Computed values

formula  system  functional  remark  result
γ-InSe (R3m) doped with Cd on 3.12% of the In sites (5.3×10²⁰ cm⁻³)  bulk layered crystal, periodic neutral dopants, site beside 3 Se and 1 In (lower half of its layer, along z), undoped r2SCAN+rVV10 lattice, site symmetry 3m, no SOC  HSE06 on r2SCAN+rVV10 geometries  not checked against measurements; another form is close in energy, and other methods may prefer it  doped-to-undoped band velocity ratio at the Fermi surface, corrected for supercell band folding 1.01; unfolded spectral weight at the Fermi wave vector k$_F$ 84 %; cadmium admixture in the band at the Fermi energy 3.9 %; Fermi-surface band character from the original atom on the dopant site, before substitution 0.9 %
InSb:Mg (F-43m, N_Mg = 4.5×10²⁰ cm⁻³, 3.12% of In sites)  regular array of uncharged dopant atoms, r2SCAN+rVV10-optimized cell of the undoped host, spin-orbit effects omitted  r2SCAN meta-GGA  not checked against measurements  doped-to-undoped band velocity ratio at the Fermi surface, corrected for supercell band folding 0.97; unfolded spectral weight at the Fermi wave vector k$_F$ 99 %; magnesium admixture in the band at the Fermi energy 0.2 %; Fermi-surface band character from the original atom on the dopant site, before substitution 0.7 %
Zn$_2$SnO$_4$ (P$_{4122}$) with W at 1.5×10²¹ cm⁻³ on 12.5% of Sn sites  periodic neutral impurities, r2SCAN lattice of the undoped host, spin-orbit coupling neglected  TASK on r2SCAN geometries  not checked against measurements  relative conduction band velocity at E$_F$ assuming one electron per dopant (doped over undoped, with the dopant-array band-folding correction) 0.98; unfolded conduction band (CB) weight at the Fermi level for an electron density equal to the dopant density 91 %; W character of the CB (at E$_F$ for 1 e⁻ per dopant) 3.6 %; contribution of the replaced host atom to the conduction band before doping, at the Fermi level for one electron per dopant 3.1 %
SnO$_2$ (P42/mnm) doped on the O site at an atomic ratio I/(I+O) of 2.08% (1.1×10²¹ cm⁻³)  neutral dopants in periodic images, cell of undoped host at r2SCAN, C$_s$, no SOC  r2SCAN meta-GGA  not checked against measurements; another form is close in energy, and other methods may prefer it  doped-to-undoped band velocity ratio at the Fermi surface, corrected for supercell band folding 0.99; unfolded spectral weight at the Fermi wave vector k$_F$ 91 %; iodine admixture in the band at the Fermi energy 2.6 %; Fermi-surface band character from the original atom on the dopant site, before substitution 1.0 %
GaN (P63mc) with B on 2.78% of the Ga sites (1.2×10²¹ cm⁻³)  periodic array of neutral dopants, at the undoped r2SCAN lattice, no spin-orbit coupling  TASK on r2SCAN geometries  not checked against measurements  relative conduction band velocity at E$_F$ assuming one electron per dopant (doped over undoped, with the dopant-array band-folding correction) 0.97; unfolded conduction band (CB) weight at the Fermi level for an electron density equal to the dopant density 95 %; B character of the CB (at E$_F$ for 1 e⁻ per dopant) 0.9 %; contribution of the replaced host atom to the conduction band before doping, at the Fermi level for one electron per dopant 1.0 %
GaSb:C (F-43m, N_C = 5.5×10²⁰ cm⁻³, 3.12% of Sb sites)  regular array of uncharged dopant atoms, r2SCAN+rVV10-optimized cell of the undoped host, spin-orbit effects omitted  r2SCAN meta-GGA  not checked against measurements  doped-to-undoped band velocity ratio at the Fermi surface, corrected for supercell band folding 0.97; unfolded spectral weight at the Fermi wave vector k$_F$ 91 %; carbon admixture in the band at the Fermi energy 0.7 %; Fermi-surface band character from the original atom on the dopant site, before substitution 2.4 %
InAs (F-43m) with N on 3.12% of the As sites (5.6×10²⁰ cm⁻³)  periodic array of neutral dopants, at the undoped r2SCAN+rVV10 lattice, no spin-orbit coupling  LAK on r2SCAN geometries  not checked against measurements  relative conduction band velocity at E$_F$ assuming one electron per dopant (doped over undoped, with the dopant-array band-folding correction) 0.95; unfolded conduction band (CB) weight at the Fermi level for an electron density equal to the dopant density 74 %; N character of the CB (at E$_F$ for 1 e⁻ per dopant) 1.2 %; contribution of the replaced host atom to the conduction band before doping, at the Fermi level for one electron per dopant 1.1 %
beryllium-doped InAlP$_2$ (P-4m2) containing 6.8×10²⁰ cm⁻³ of substitutional Be_Al (6.25% of that sublattice)  chemically ordered alloy, periodic neutral impurities, r2SCAN lattice of the undoped host, spin-orbit coupling neglected  r2SCAN meta-GGA  not checked against measurements  doped-to-undoped band velocity ratio at the Fermi surface, corrected for supercell band folding 0.98; unfolded spectral weight at the Fermi wave vector k$_F$ 97 %; beryllium admixture in the band at the Fermi energy 0.6 %; Fermi-surface band character from the original atom on the dopant site, before substitution 0.3 %
V-doped InGaZnO$_4$ (R3m, 11.1% of Ga sites substituted, 1.4×10²¹ cm⁻³)  periodically doped crystal, Ga and Zn segregated by layer, neutral dopants in a C$_s$ configuration, cell held at the pristine r2SCAN size and shape, no spin-orbit interaction  LAK on r2SCAN geometries  not checked against measurements; another form is close in energy, and other methods may prefer it  relative conduction band velocity at E$_F$ assuming one electron per dopant (doped over undoped, with the dopant-array band-folding correction) 0.89; unfolded conduction band (CB) weight at the Fermi level for an electron density equal to the dopant density 83 %; V character of the CB (at E$_F$ for 1 e⁻ per dopant) 11 %; contribution of the replaced host atom to the conduction band before doping, at the Fermi level for one electron per dopant 1.9 %
α-Ga$_2$O$_3$ (R-3c) with 1.56 % of the Ga atoms substituted by In, i.e. 6.5×10²⁰ In per cm³  periodic neutral impurities, r2SCAN lattice of the undoped host, spin-orbit coupling neglected  r2SCAN meta-GGA  not checked against measurements  relative conduction band velocity at E$_F$ assuming one electron per dopant (doped over undoped, with the dopant-array band-folding correction) 1; unfolded conduction band (CB) weight at the Fermi level for an electron density equal to the dopant density 100 %; In character of the CB (at E$_F$ for 1 e⁻ per dopant) 1.5 %; contribution of the replaced host atom to the conduction band before doping, at the Fermi level for one electron per dopant 0.8 %
cubic SrTiO3 (Pm-3m) with Sb on 6.25% of the Ti sites (1.0×10²¹ cm⁻³)  periodic array of neutral dopants, at the undoped r2SCAN lattice, no spin-orbit coupling  TASK on r2SCAN geometries  not checked against measurements; forms that distort the whole host were lower  doped-to-undoped band velocity ratio at the Fermi surface, corrected for supercell band folding 0.96; unfolded spectral weight at the Fermi wave vector k$_F$ 85 %; antimony admixture in the band at the Fermi energy 0.2 %; Fermi-surface band character from the original atom on the dopant site, before substitution 6.1 %
bulk Si (Fd-3m) containing O_Si defects at a site fraction of 1.56% (7.7×10²⁰ cm⁻³)  neutral dopant superlattice, r2SCAN cell parameters of the undoped host, mm2 (C$_{2v}$) symmetry at the dopant, SOC excluded  HSE06 on r2SCAN geometries  not checked against measurements  relative conduction band velocity at E$_F$ assuming one electron per dopant (doped over undoped, with the dopant-array band-folding correction) 0.95; unfolded conduction band (CB) weight at the Fermi level for an electron density equal to the dopant density 79 %; O character of the CB (at E$_F$ for 1 e⁻ per dopant) 1.1 %; contribution of the replaced host atom to the conduction band before doping, at the Fermi level for one electron per dopant 1.6 %